According to r²SCAN+rVV10, K2B12H12 [Fm-3] has a total magnetic moment per atom of 0.00 Bohr magnetons per atom.

According to r²SCAN+U, rhombohedral Ac₂NiCoO₆ [R3̄, No. 148] has a total magnetic moment per atom of 0.30 Bohr magnetons per atom.

At the DFT-r2SCAN level, hexagonal Ta₂V₃Be [P6₃/mmc, No. 194] shows a total magnetic moment per atom of 0.00 Bohr magnetons per atom.

According to DFT-r2SCAN, L12 TaCo₃ [Pm3̄m, No. 221] has a total magnetic moment per atom of 0.46 Bohr magnetons per atom.